TcNi in P4/mmm, tetragonal by MACE-MPA-0 (machine-learned potential) (remark: doubtful: the cell and its end members may not have kept one structure) -> energy of mixing from Tc and Ni in the Fm-3m structure -7.383 meV/atom